DFT results

Calculations on Cs2LiNbS4 in P-1 with r2SCAN+rVV10 yield an elastic constant (C45) of -0.3 GPa, an elastic constant (C46) of 0.6 GPa and an elastic constant (C56) of 0.4 GPa.
With r2SCAN+rVV10, we obtain for SbBO3 in P2_1/c, No. 14 an elastic constant (C11) of 102 GPa, an elastic constant (C12) of 7.5 GPa, an elastic constant (C13) of 30.1 GPa, an elastic constant (C22) of 65.8 GPa, an elastic constant (C23) of 34.0 GPa and an elastic constant (C33) of 41.4 GPa.
Calculations on Tb6Co2Ga in Immm, No. 71 with r2SCAN meta-GGA yield an elastic constant (C11) of 100 GPa, an elastic constant (C12) of 33.9 GPa, an elastic constant (C13) of 38.3 GPa, an elastic constant (C22) of 90.3 GPa, an elastic constant (C23) of 33.9 GPa and an elastic constant (C33) of 93.6 GPa.
With r2SCAN meta-GGA, we obtain for Ta2Rh2In in I4/mmm an elastic constant (C11) of 233 GPa, an elastic constant (C12) of 180 GPa, an elastic constant (C13) of 164 GPa, an elastic constant (C33) of 195 GPa, an elastic constant (C44) of 66.1 GPa and an elastic constant (C66) of 88.5 GPa.
Calculations on ordered YIn1.5Ga1.5 in Pmmm, No. 47 with r2SCAN meta-GGA yield an elastic constant (C11) of 120 GPa, an elastic constant (C12) of 41.4 GPa, an elastic constant (C13) of 42.5 GPa, an elastic constant (C22) of 113 GPa, an elastic constant (C23) of 45.9 GPa and an elastic constant (C33) of 106 GPa.
With r2SCAN+U+rVV10, we obtain for Co(PF6)2 in P-1, No. 2 an elastic constant (C45) of 6.3 GPa, an elastic constant (C46) of 0.2 GPa and an elastic constant (C56) of -3.2 GPa.
Calculations on BaPt5Ge2 in Immm with r2SCAN meta-GGA yield an elastic constant (C44) of 41.3 GPa, an elastic constant (C55) of 74.6 GPa and an elastic constant (C66) of 49.7 GPa.
Calculations on Ca4Ru2O9 in P2_1/c, No. 14 with r2SCAN meta-GGA yield an elastic constant (C46) of 2.5 GPa.
With r2SCAN meta-GGA, we obtain for ordered Hf0.25Zr0.75N in Pm-3m, No. 221 an elastic constant (C11) of 572 GPa, an elastic constant (C12) of 117 GPa and an elastic constant (C44) of 128 GPa.
With r2SCAN meta-GGA, we obtain for ZnBeS2 in Cm, No. 8 an elastic constant (C44) of 58.0 GPa, an elastic constant (C55) of 51.6 GPa, an elastic constant (C66) of 38.1 GPa, an elastic constant (C15) of 4.9 GPa, an elastic constant (C25) of 11.9 GPa and an elastic constant (C35) of -18.0 GPa.
Calculations on ordered Sr0.25Ca0.75Te in Cmmm, No. 65 with r2SCAN+rVV10 yield an elastic constant (C11) of 73.4 GPa, an elastic constant (C12) of 13.3 GPa, an elastic constant (C13) of 34.4 GPa, an elastic constant (C22) of 94.4 GPa, an elastic constant (C23) of 13.4 GPa and an elastic constant (C33) of 73.0 GPa.
With r2SCAN meta-GGA, we obtain for AgRu2(P2O7)2 in P-1, No. 2 an elastic constant (C24) of 16.9 GPa, an elastic constant (C25) of 26.3 GPa, an elastic constant (C26) of -7.0 GPa, an elastic constant (C34) of 5.0 GPa, an elastic constant (C35) of 3.8 GPa and an elastic constant (C36) of -24.6 GPa.
With r2SCAN meta-GGA, we obtain for Pd3Ag4Bi in I4/mmm an elastic constant (C11) of 136 GPa, an elastic constant (C12) of 108 GPa, an elastic constant (C13) of 97.9 GPa, an elastic constant (C33) of 131 GPa, an elastic constant (C44) of 32.2 GPa and an elastic constant (C66) of 39.3 GPa.
With r2SCAN meta-GGA, we obtain for Rh3Ir5 in Pmm2, No. 25 an elastic constant (C11) of 656 GPa, an elastic constant (C12) of 145 GPa, an elastic constant (C13) of 231 GPa, an elastic constant (C22) of 653 GPa, an elastic constant (C23) of 230 GPa and an elastic constant (C33) of 555 GPa.
Calculations on Ba2MgGa3Al4 in P-4m2, No. 115 with r2SCAN meta-GGA yield an elastic constant (C11) of 91.7 GPa, an elastic constant (C12) of 27.8 GPa, an elastic constant (C13) of 32.3 GPa, an elastic constant (C33) of 93.8 GPa, an elastic constant (C44) of 48.4 GPa and an elastic constant (C66) of 41.3 GPa.
Calculations on AuInS2 in I-42m, No. 121 with r2SCAN+rVV10 yield an elastic constant (C11) of 43.1 GPa, an elastic constant (C12) of 38.8 GPa, an elastic constant (C13) of 12.5 GPa, an elastic constant (C33) of 44.5 GPa, an elastic constant (C44) of 1.9 GPa and an elastic constant (C66) of 44.0 GPa.